Q: What does PBE give for hexagonal As1 Co3 Mn3 P2 in P$\bar{6}$2m?
A: The N(E) within ~0.4 eV of E$_{F}$ is 0.607 states/eV per atom, the spin polarization near E$_{F}$ is -32.77 %, the maximum spin magnetic moment on a single atom is 2.928 μB and the mixing energy relative to MnCoP and MnCoAs in the P$\bar{6}$2m structure is 20.78 meV/atom.

Task: estimate the LAK result for a Zn substitutional on Al (Zn$_\text{Al}$) (3-fold site) in hexagonal Al3 Ir1 in P6$_{3}$/mmc (x_Zn = 4.17%).
Answer: N(E) within ~0.4 eV of E$_{F}$ 0.155 states/eV per atom